{"compound": "hexagonal Pt₂SnSi₂", "space_group": "P6₃/mmc", "system": "As-on-Sn substitution, 1/8 substitution", "method": "hybrid DFT (HSE06)", "density of states within about 0.4 eV of the Fermi energy [states/eV per atom]": 0.269}
{"compound": "orthorhombic SmSeO₃Cl", "space_group": "Pnma", "system": "(010) surface, 7.1 Å thick film", "method": "DFT-PBEsol", "maximum atom-resolved spin moment [μB]": 4.941}
{"compound": "cubic IrRhZnGa", "space_group": "F4̄3m", "system": "(110) surface, 4.2 Å thick film", "method": "HSE12", "theoretical E_g [eV]": 0.0}
{"compound": "hexagonal CaAs", "space_group": "P6̄2m", "system": "(101̄0) surface, 4.5 Å thick film", "method": "BEEF-vdW", "density of states within about 0.2 eV of the Fermi energy [states/eV per atom]": 0.310}
{"compound": "rhombohedral BaRhPt₂Ga₄", "space_group": "R3̄m", "system": "(101̄0) surface, 6.1 Å thick film", "method": "BEEF-vdW", "remark": "doubtful: it includes the strain energy of another functional's geometry", "surface energy γ [J m-2]": 1.0}
{"compound": "SrBaCaNSb", "space_group": "Pmmm", "method": "DFT (r2SCAN)", "K_0 [GPa]": 49}
{"compound": "tetragonal La₂RuIrP₂O₂", "space_group": "P4̄m2", "system": "neutral Ru on the Ir site, calculated in a cell of 32 atoms", "method": "hybrid DFT (HSE06)", "density of states within about 0.4 eV of the Fermi energy [states/eV per atom]": 0.108}
{"compound": "triclinic Al₅InGa₂Sb₄As₄", "space_group": "P1", "method": "SevenNet-l3i5+D3(BJ) (machine-learned potential)", "volume per atom [Å^3/atom]": 27}
{"compound": "orthorhombic HfTi₃N", "space_group": "Pmn2₁", "method": "DFT-PBEsol", "density of states within about 0.4 eV of the Fermi energy [states/eV per atom]": 0.838}
{"compound": "hexagonal AgIn₃", "space_group": "P6̄m2", "system": "(112̄0) surface, 4.8 Å thick film", "method": "SCAN+rVV10", "remark": "doubtful: it includes the strain energy of another functional's geometry", "surface energy γ [J m-2]": 0.6}
{"compound": "tetragonal IrCuO₄", "space_group": "I4₁md", "system": "(110) surface, 6.6 Å thick film", "method": "DFT (r2SCAN)", "surface energy γ [J m-2]": 1.5}
{"compound": "TiSn4S8Se2", "space_group": "C2/m", "system": "sheet, 1 layer", "method": "DFT (LDA)", "remark": "doubtful: it includes the strain energy of another functional's geometry", "E_f [eV/atom]": -0.6}
{"compound": "TiS5", "space_group": "Cmcm", "method": "r2SCAN+D3(BJ)", "cell parameter a [Å]": 3.344, "cell length b [Å]": 12.77, "c lattice constant [Å]": 11.31, "mass per unit volume [g cm⁻³]": 2.862, "⟨d_NN⟩ [Å]": 2.249, "mean layer spacing [Å]": 6.386}
{"compound": "rhombohedral PbSnPo₂", "space_group": "R3̄m", "method": "optB86b-vdW", "remark": "doubtful: it includes the strain energy of another functional's geometry", "E_f [eV/atom]": -0.2}
{"compound": "monoclinic Nb₆Mo₅Pt", "space_group": "C2/m", "system": "neutral Mo on the Nb site (next to 6 Mo, 6 Nb and 2 Pt), calculated in a cell of 24 atoms", "method": "DFT (r2SCAN)", "mean radial displacement of the defect's first coordination shell (positive outward) [Å]": -0.013, "maximum host-atom displacement [Å]": 0.033}
{"compound": "orthorhombic Sr₂In₃", "space_group": "Fdd2", "system": "neutral missing In atom (10-fold site), calculated in a cell of 30 atoms", "method": "optB88-vdW", "density of states within about 0.4 eV of the Fermi energy [states/eV per atom]": 0.585}